RPBE//r2SCAN+rVV10 run on (100) germanium with a 2×1 dimer reconstruction and every dimer atom singly H-terminated, etch step (*Ge)2(*GeH)Ge• + Br2(g) → (*Ge)2(*GeH)GeBr + Br(g) (the dangling bond taking Br from Br2), computational cell spanning 1.28 nm² in the surface plane (remark: not checked against measurements; other bonds change too; without the halogen atom's spin-orbit coupling) finished: energy of the separated products relative to the separated reactants = -0.75 eV, E(adsorbed products) − E(separated reactants) = -1.63 eV
rev-vdW-DF2 run on bond cleavage in H2O* yielding OH* and H* on the (211) facet of Rh after preadsorption of 1.7 C5H4Et per nm², 1.78 nm² of surface per periodic cell (remark: not checked against measurements) finished: energy change of the surface reaction, each species adsorbed on its own = -0.47 eV
optB88-vdW//rev-vdW-DF2 run on dissociation of adsorbed SiH4 into adsorbed SiH3 and adsorbed H on Ni-terminated δ-Ni2Si(100), axes ordered b < a < c, at a CH2CHCH2 precoverage of 2.9 nm⁻², 1.05 nm² of surface per periodic cell (remark: not checked against measurements; the layer rearranges into a higher form than its reference, and a lower one may exist) finished: energy change of the surface reaction, each species adsorbed on its own = -0.08 eV
RPBE//rev-vdW-DF2 run on NH3* → NH2* + H* on Ir(211) at a MeCp precoverage of 1.6 nm⁻², 1.82 nm² of surface per periodic cell (remark: not checked against measurements) finished: energy change of the surface reaction, each species adsorbed on its own = -0.65 eV
r2SCAN+rVV10 run on clean GaAs(111)A-2×2, reaction GaCl3(g) → GaCl2* + Cl* (dissociative adsorption; GaCl2 goes to the As atom and Cl to the Ga atom) at two bonded surface atoms (bare Ga and bare As), 1.66 nm² cell (remark: not checked against measurements; other bonds change too) finished: energy change on going from the separated reactants to the product = -2.50 eV
RPBE//rev-vdW-DF2 run on elementary step CH3CH(CH3)OH* + * → CH3C(CH3)OH* + H* on Pt(111) (remark: not checked against measurements) finished: energy change of the surface reaction, each species adsorbed on its own = 0.10 eV
rev-vdW-DF2 run on surface reaction Al(CH3)2Cl* + ZrBr4* → Al(CH3)2BrCl* + ZrBr3* on Al-terminated D0_23-ZrAl3(110) (remark: this method puts whole depositions too far uphill) finished: energy change of the surface reaction, each species adsorbed on its own = 0.81 eV
HSE06-D3(BJ)//r2SCAN+rVV10 run on bare monoclinic WO3(001), reaction InMe3 → InMe2* + Me* (dissociative adsorption), cell cross-section 1.08 nm² parallel to the surface (remark: not checked against measurements; charge probably enters the slab's conduction band, so it's sensitive to the k-mesh and method; its electronic state is in doubt) finished: energy of the product at the best site found, relative to the separated reactants = -1.73 eV